Computed values

Formula & Space group & Case & Functional & Result \\
\hline
Hf$_3$S$_5$Te & No. 157 & freestanding sheet, layer count 4 & HSE12 & computed electronic band gap 1.70 eV \\
WMo2ReSe8 & Pm, No. 6 & freestanding sheet, 2 layers & r2SCAN+D3(BJ) & E$_{vac}$ − E$_F$ 3.91 eV \\
V$_2$MoCr & No. 225 & (110) slab, thickness t = 10.5 Å & MS0 & DOS within ~0.2 eV of E$_F$ 1.024 states/eV per atom \\
SrRhAs & No. 194 & - & PBEsol & average volume per atom 22.5 Å³ per atom \\
MgYPt2 & Fm-3m & (110) surface, 4.7 Å film & PBEsol & E$_{vac}$ − E$_F$ 3.29 eV \\
Na$_5$Cl$_4$Br & No. 12 & (110) slab, thickness t = 15.1 Å & HSE06 & average nearest-neighbor distance ⟨d$_{NN}$⟩ 2.722 angstrom; slab thickness between the outermost nuclei 14.39 angstrom; minimum distance between any two atoms 2.548 angstrom \\
Tl$_2$MnBr$_6$ & No. 225 & - & vdW-DF-cx & net magnetization 0.33 μB/atom \\
In$_5$P$_4$As & No. 166 & - & PBEsol & heat of formation -0.04 eV atom⁻¹ \\
sodium trithiophosphate & No. 36 & neutral native phosphorus interstitial, 32-atom supercell, referenced to the pure elements & HSE06 & defect formation energy 1.92 eV \\
Al2SbBi & I-42d & (110) surface, 13.3 Å film & HSE06 & average nearest-neighbor distance ⟨d$_{NN}$⟩ 2.682 angstrom; slab thickness between the outermost nuclei 11.71 angstrom; minimum distance between any two atoms 2.649 angstrom \\
MgRuFeP$_2$ & No. 119 & nickel-for-ruthenium substitution, sublattice concentration 1/5 & r2SCAN & DOS within ~0.4 eV of E$_F$ 0.466 states/eV per atom \\
Cd2SnGeAs4 & I-42m & - & HISS & DOS within ~0.2 eV of E$_F$ 0.009 states/eV per atom \\